Simulation summary

ordered Zr0.5Ti0.5C (No. 166), (11-20) slab, 4.8 Å film | DFT-PBE | mean distance to the nearest neighbour: 2.173 Å | distance between the film's outermost nuclei: 3.139 Å | shortest distance between two atoms: 2.132 Å
Ca2PbO4 (No. 55), (010) slab, 14.9 Å film | DFT-PBE | mean distance to the nearest neighbour: 2.232 Å | distance between the film's outermost nuclei: 13.67 Å | shortest distance between two atoms: 2.148 Å